Simulation summary

ordered Ga0.125Al0.875N in Fmm2, V_Al^0 defect (site 3 of 4), 48-atom supercell, elemental reference states by DFT-HSE06 (remark: doubtful: it includes the strain energy of another functional's geometry) -> formation energy 9.8 eV
intermetallic Mg3Pd in P63cm, V_Pd^0 defect, supercell of 24 atoms, under magnesium-rich conditions by MS-B86bl (remark: doubtful: it includes the strain energy of another functional's geometry) -> formation energy 0.7 eV
intermetallic Hf2PdAg3 in P4mm, V_Ag^0 defect (next to 4 Ag, 5 Hf and 1 Pd), 24-atom supercell, elemental reference states by optB88-vdW (remark: doubtful: it includes the strain energy of another functional's geometry) -> formation energy 1.2 eV
Rb2PdF2Cl2 in Pmm2, neutral F vacancy, 28-atom cell, from the pure elements by DFT (LDA) (remark: doubtful: it includes the strain energy of another functional's geometry) -> formation energy 4.4 eV
Pb6Se5Te in C2/m, neutral Se-on-Pb antisite (site 1 of 2), 36-atom cell, from the pure elements by DFT-r2SCAN (remark: doubtful) -> formation energy 2.2 eV
SrAg2Al3 in P6/mmm, neutral Xe interstitial, 36-atom cell, from the pure elements by r²SCAN+D3(BJ) -> formation energy 6.0 eV
intermetallic Pd4AuZn5 in P4/mmm, Zn_Au^0 defect, 40-atom supercell, elemental reference states by DFT-PBEsol -> formation energy 0.3 eV
InGa4AlSb6 in Pm, neutral Al-on-Sb antisite (site 5 of 6), 24-atom cell, from the pure elements by DFT-PBEsol -> formation energy 1.4 eV
HfZrFe4 in F-43m, neutral Zr vacancy, 24-atom cell, from the pure elements by DFT (LDA) (remark: doubtful: it includes the strain energy of another functional's geometry) -> formation energy 4.1 eV
PbSi2C3 in P3m1, neutral C vacancy (site 3 of 6), 36-atom cell, from the pure elements by PET-OMat-S (machine-learned potential) -> formation energy -1.9 eV
K2AlH5 (potassium aluminum hydride) in P4/mmm, V_H^0 defect (1-fold site), 32-atom supercell, elemental reference states by DFT-r2SCAN -> formation energy 1.4 eV
K6CdTe4 in P63mc, neutral K vacancy (9-fold site), 44-atom cell, from the pure elements by PET-OMat-S (machine-learned potential) -> formation energy 1.8 eV
AlPSe3 in C2/m, V_Se^0 defect (next to 2 Al and 1 P), 30-atom supercell, elemental reference states by rVV10 (remark: doubtful) -> formation energy 1.5 eV
CGe2Si13 in Cm, V_Si^0 defect (site 2 of 13), 32-atom supercell, elemental reference states by DFT-r2SCAN (remark: doubtful: it includes the strain energy of another functional's geometry) -> formation energy 2.3 eV
HfNb2VC4 in I4/mmm, neutral Hf vacancy, 32-atom cell, from the pure elements by DFT-r2SCAN -> formation energy 6.1 eV
ordered ZnIn0.5Al1.5O4 in R-3m, Al_Zn^0 defect, 28-atom supercell, elemental reference states by DFT-PBEsol -> formation energy -1.0 eV
Cd5Hg2ZnS8 in Cm, neutral Zn-on-Hg antisite (site 2 of 2), 48-atom cell, from the pure elements by r²SCAN+D3(BJ) (remark: doubtful: it includes the strain energy of another functional's geometry) -> formation energy -1.3 eV
intermetallic Ti2NbZn in I4/mmm, Ti_Zn^0 defect, 36-atom supercell, elemental reference states by DFT-r2SCAN -> formation energy 0.9 eV
S2SbSc4 in P21/m, V_Sc^0 defect (4-fold site), 28-atom supercell, elemental reference states by PET-OMat-S (machine-learned potential) -> formation energy 1.6 eV
HfW2C2 (hafnium tungsten carbide) in R-3m, W_i^0 defect, 35-atom supercell, elemental reference states by DFT-PBEsol -> formation energy 7.0 eV
Sn7Si5 (tin silicide) in Pm, Sn_Si^0 defect (site 4 of 5), supercell of 24 atoms, under silicon-rich conditions by DFT-r2SCAN -> formation energy -0.4 eV
intermetallic PdCu5Zn6 in Cmmm, V_Zn^0 defect (next to 6 Cu, 2 Pd and 4 Zn), 36-atom supercell, elemental reference states by PET-OMat-S (machine-learned potential) -> formation energy 1.1 eV
Al3As4In3P2 in C222, Al_In^0 defect (next to 2 As and 2 P), 24-atom supercell, elemental reference states by PET-OMAD-S+D3(BJ) (machine-learned potential) -> formation energy -0.5 eV
Sc3Sb2Te in P63/mmc, neutral Te interstitial, 48-atom cell, from the pure elements by DFT-HSE06 (remark: doubtful: it includes the strain energy of another functional's geometry) -> formation energy 3.8 eV
HgSe3Te3Zn5 in Cm, Se_Te^0 defect (site 2 of 3), 36-atom supercell, elemental reference states by PET-MAD-S 1.6 (machine-learned potential) -> formation energy -0.5 eV
intermetallic Ti3Ta2NbRu6 in I4/mmm, Ta_Ti^0 defect (site 1 of 2), 24-atom supercell, elemental reference states by DFT-PBEsol -> formation energy 1.1 eV
intermetallic Ti3TaRu4 in P4/mmm, V_Ta^0 defect, 32-atom supercell, elemental reference states by PET-OMAD-S (machine-learned potential) -> formation energy 1.8 eV
O6PbRuTe in P312, Pb_i^0 defect, 27-atom supercell, elemental reference states by DFT-PBEsol -> formation energy 0.8 eV
B5Fe12Si in Immm, B_Fe^0 defect (3-fold site), 36-atom supercell, elemental reference states by DFT-r2SCAN -> formation energy 1.3 eV
ordered Ta0.5Nb0.5As0.5P0.5 in Cc, V_Nb^0 defect (site 1 of 2), 32-atom supercell, elemental reference states by PET-OMat-S (machine-learned potential) -> formation energy 3.2 eV
ordered Cd0.125Hg0.75Zn0.125S in P-42m, V_Hg^0 defect (site 1 of 3), 32-atom supercell, elemental reference states by DFT-HSE06 (remark: doubtful: it includes the strain energy of another functional's geometry) -> formation energy 3.6 eV
AuCs5O2Se in P4/mmm, Au_Se^0 defect, 36-atom supercell, elemental reference states by DFT-PBEsol -> formation energy 3.1 eV